{"compound": "NiZnGe6N6", "space_group": "Fm-3m", "method": "HSE06", "density [g/cm³]": 2.431, "mean distance to the nearest neighbour [Å]": 1.703, "lattice constant a [Å]": 12.07, "mean distance from the Ge site to its first shell of neighbours [Å]": 1.618}
{"compound": "Ca3Ag3BiP2", "space_group": "P-6", "method": "r2SCAN", "remark": "without LO-TO splitting", "top optical phonon [cm-1]": 234}
{"compound": "AlAuF6", "space_group": "R-3", "method": "PBEsol", "remark": "doubtful: a missing or small moment may come from starting with too little spin, or none", "density of states within about 0.2 eV of the Fermi level [states/eV per atom]": 1.243}
{"compound": "NaCuIn2Se4", "space_group": "Fmm2", "method": "PBEsol", "volume [Å³/atom]": 26.8}
{"compound": "Ba2CuFeO3S", "space_group": "P4/nmm", "system": "-3.6% biaxial strain in the (100) plane, other dimensions held", "method": "LDA", "net moment [μB/atom]": 0.53}
{"compound": "Mn3Fe2Co2", "space_group": "Fmmm", "system": "under 3 GPa pressure", "method": "r2SCAN", "density of states within about 0.2 eV of the Fermi level [states/eV per atom]": 0.636, "spin polarisation near the Fermi level [%]": -52.58, "largest spin moment on one atom [μB]": 3.626}
{"compound": "CdBe7S5Se3", "space_group": "P3m1", "method": "SevenNet-0 (machine-learned potential)", "volume [Å³/atom]": 16.7}
{"compound": "FePtSi", "space_group": "P6_3/mmc", "system": "at the lattice parameters of FeNiSi", "method": "r2SCAN", "net moment [μB/atom]": 0.80}
{"compound": "AgGaOS", "space_group": "P2_1/c", "method": "HSE06", "remark": "doubtful: it includes the strain energy of another functional's geometry", "energy of formation [eV/atom]": -0.99}
{"compound": "Ga6PAs5", "space_group": "Cm", "system": "(010) plane strained biaxially by -3%", "method": "LDA", "calculated band gap [eV]": 0.62}
{"compound": "Lu3O4At", "space_group": "P4/mmm", "method": "PET-MAD-S 1.6 (machine-learned potential)", "elastic constant C44 [GPa]": 18.98, "Poisson's ratio (Hill average)": 0.244, "longitudinal speed of sound in a polycrystal [km/s]": 3.595, "transverse speed of sound in a polycrystal [km/s]": 2.090, "elastic Debye temperature [K]": 267.1}
{"compound": "Y2ZnN", "space_group": "Cmcm", "system": "on the lattice of In2ZnN", "method": "r2SCAN", "calculated band gap [eV]": 0.00}